First-principles data

Be2CdZn3Te6 in #156 / PET-OMat-S (machine-learned potential) / E_f: -0.39 eV/atom
TaWTiC3 in R3 / r²SCAN / E_f: -0.21 eV/atom
Li2ThGeS4 in #10 / revTPSS (remark: doubtful: it includes the strain energy of another functional's geometry) / E_f: -1.32 eV/atom
Ba2MgTe2I2 in I4/mmm / LAK / E_f: -1.66 eV/atom